Simulation summary

r2SCAN+U, with Eu²⁺ and U = 5 eV run on EuInBS4 (Cc, no. 9) finished: Eg (r2SCAN+U, 4f electrons included) = 1.81 eV
r2SCAN+U, with Eu²⁺ and U = 5 eV run on Eu2GeO4 (P2_1, no. 4) finished: Eg (r2SCAN+U, 4f electrons included) = 1.76 eV
r2SCAN+U, with Tb³⁺ and U = 5 eV run on diterbium trioxide (Tb2O3) (P-3m1, no. 164), U: 5, valence: 3 finished: Eg (r2SCAN+U, 4f electrons included) = 3.78 eV
r2SCAN+U, with Eu²⁺ and U = 5 eV run on EuY2S4 (I-42d) finished: Eg (r2SCAN+U, 4f electrons included) = 1.79 eV